First-principles data

According to PBE, tetragonal BaSnO3 in I4/m has a reciprocal of the direction-averaged inverse hole effective mass of 4.894 mₑ. At the WC level, half-Heusler ScNiSb (remark: doubtful: the gap is so narrow that the bands may be inverted) shows a reciprocal of the direction-averaged inverse hole effective mass of 0.345 mₑ. According to LDA, Ga4B3P7 in Cm (+1.5% uniaxial strain along [001]) has a reciprocal of the direction-averaged inverse hole effective mass of 0.266 mₑ. At the PBEsol+D3(BJ) level, GaP shows a reciprocal of the direction-averaged inverse hole effective mass of 0.198 mₑ. Experiment gives GaP (F-43m) a hole mass of 0.6 m_e (weighted average). At the rSCAN level, rhombohedral Sc4InN5 in R-3m shows a reciprocal of the direction-averaged inverse hole effective mass of 0.398 mₑ. According to PBEsol, tetragonal AlGaP2 in P-4m2 (-3% biaxial strain in the (001) plane) has a reciprocal of the direction-averaged inverse hole effective mass of 0.287 mₑ, a ΔE vs. the undeformed cell of 16.44 meV atom⁻¹ and a half-trace of the in-plane stress tensor (compression negative) of -4.412 GPa. According to PBE, cubic CdZnSc4O8 in F-43m (remark: doubtful) has a reciprocal of the direction-averaged inverse hole effective mass of 0.950 mₑ. According to GLLB-SC, ZnCO3 in R-3c (on the lattice of CdCO3) (remark: doubtful) has a reciprocal of the direction-averaged inverse hole effective mass of 2.386 mₑ. According to PBE, orthorhombic KScZr2O6 in Amm2 has a reciprocal of the direction-averaged inverse hole effective mass of 1.865 mₑ. According to PBE+D3, trigonal CuI in P3m1 (+2% biaxial strain in the (0001) plane, other dimensions held) has a reciprocal of the direction-averaged inverse hole effective mass of 0.728 mₑ. Experimentally, unstrained CuI (γ, F-43m) has a hole mass of 1.4 m_e. At the GFN1-xTB (tight binding) level, rutile (TiO2) (at 6 GPa) shows a reciprocal of the direction-averaged inverse hole effective mass of 0.827 mₑ. Experimentally, TiO2 (anatase, I41/amd) at ambient pressure has a hole mass of 0.8 m_e. At the PBEsol level, orthorhombic Hf3GeO8 in Pmm2 (at 3 GPa) (remark: doubtful) shows a reciprocal of the direction-averaged inverse hole effective mass of 1.691 mₑ. At the r²SCAN level, rhombohedral Ag3PS3 in R3c shows a reciprocal of the direction-averaged inverse hole effective mass of 0.566 mₑ. According to PBEsol, NaMnAs in P4/nmm (remark: doubtful: the gap is so narrow that the bands may be inverted) has a reciprocal of the direction-averaged inverse hole effective mass of 0.376 mₑ. According to LDA, orthorhombic Sr2BiTaO6 in Pmm2 (at 2 GPa) (remark: doubtful) has a reciprocal of the direction-averaged inverse hole effective mass of 1.127 mₑ. At the PBEsol level, La2ScAlO6 in P4/mmm (remark: doubtful) shows a reciprocal of the direction-averaged inverse hole effective mass of 0.989 mₑ. According to PBEsol, tetragonal HfGeZrTiO8 in I-4 (+2.4% biaxial strain in the (001) plane) (remark: doubtful) has a reciprocal of the direction-averaged inverse hole effective mass of 2.276 mₑ. According to GLLB-SC, rhombohedral KLi6BiO6 in R-3m (+1.5% uniaxial strain along [1-100], other dimensions held) (remark: doubtful) has a reciprocal of the direction-averaged inverse hole effective mass of 1.677 mₑ. According to PBEsol, orthorhombic HfZrO4 in Pmmn (-2% biaxial strain in the (001) plane) has a reciprocal of the direction-averaged inverse hole effective mass of 1.137 mₑ, a ΔE vs. the undeformed cell of 17.34 meV atom⁻¹ and a half-trace of the in-plane stress tensor (compression negative) of -12.63 GPa. According to PBEsol, TaNbO5 in Pmn21 (-3% biaxial strain in the (001) plane) has a reciprocal of the direction-averaged inverse hole effective mass of 2.148 mₑ, a ΔE vs. the undeformed cell of 27.02 meV atom⁻¹ and a half-trace of the in-plane stress tensor (compression negative) of -11.02 GPa. According to PBEsol, tetragonal BaSrHf2O6 in P4/mmm (-1% uniaxial strain along [001]) (remark: doubtful) has a reciprocal of the direction-averaged inverse hole effective mass of 1.212 mₑ. At the PBE level, orthorhombic Al3PAs2 in C222_1 shows a reciprocal of the direction-averaged inverse hole effective mass of 0.267 mₑ and a configurational energy (I-4m2 ordering taken as zero) of -2.116 meV atom⁻¹. At the LDA level, orthorhombic HfWO5 in Pmn2_1 (remark: doubtful) shows a reciprocal of the direction-averaged inverse hole effective mass of 1.516 mₑ. At the PBEsol level, Li6SbBi in R-3m (-0.5% biaxial strain in the (0001) plane) shows a reciprocal of the direction-averaged inverse hole effective mass of 0.224 mₑ, a ΔE vs. the undeformed cell of 0.415 meV atom⁻¹ and a half-trace of the in-plane stress tensor (compression negative) of -0.490 GPa. At the PBE level, cubic perovskite YAlO3 shows a reciprocal of the direction-averaged inverse hole effective mass of 0.748 mₑ. At the PBE level, rhombohedral ScInO3 in R3c shows a reciprocal of the direction-averaged inverse hole effective mass of 1.889 mₑ. According to PBEsol, trigonal GaIn2BN4 in P3m1 has a reciprocal of the direction-averaged inverse hole effective mass of 0.244 mₑ. At the PBE level, triclinic SnGeSi2O8 in P1 (-0.75% uniaxial strain along [001]) (remark: doubtful) shows a reciprocal of the direction-averaged inverse hole effective mass of 5.760 mₑ. According to PBE, monoclinic Zr2SnPtS8 in C2/m (+1.2% biaxial strain in the (100) plane) (remark: doubtful) has a reciprocal of the direction-averaged inverse hole effective mass of 0.750 mₑ. According to PBE+D3(BJ), trigonal Al4Te2SeS in P3m1 has a reciprocal of the direction-averaged inverse hole effective mass of 0.381 mₑ. At the vdW-DF-cx level, monoclinic CdZnW2O8 in P2 (-1% biaxial strain in the (001) plane) (remark: doubtful) shows a reciprocal of the direction-averaged inverse hole effective mass of 1.109 mₑ. According to PBEsol, a 2D sheet of MoO3 (+3% biaxial strain in its plane) has a reciprocal of the direction-averaged inverse hole effective mass of 1.292 mₑ, a ΔE vs. the undeformed cell of 13.95 meV atom⁻¹ and a mean normal membrane stress (tension positive) of 4.074 N/m.